Calculated properties

monoclinic ZrO2, defect pair of the O vacancy and a Nb atom occupying a Zr lattice site (V(O)–Nb(Zr)), charge +2, spin 1/2, on the O site with 3 Zr at a mean 2.09 Å, about C1 symmetry, nucleus: Nb with 6 O at 1.93 to 2.24 Å, part of the defect and with the most spin
functional: hybrid DFT (HSE06)
remark: transition-metal guests' couplings missed their lab check; the orbital term is left out, and may be large
axial part (A∥ − A_iso)/2 of the niobium-93 hyperfine tensor: -89.1 MHz

monoclinic HfO2, defect pair of a Nb atom occupying a Hf lattice site and a Ca atom occupying a Hf lattice site (Nb(Hf)–Ca(Hf)), charge -2, spin 1/2, about C1 symmetry, nucleus: Nb with 7 O at 1.95 to 2.27 Å, part of the defect and with the most spin
functional: hybrid DFT (HSE06)
remark: transition-metal guests' couplings missed their lab check; the orbital term is left out, and may be large
axial part (A∥ − A_iso)/2 of the niobium-93 hyperfine tensor: -102 MHz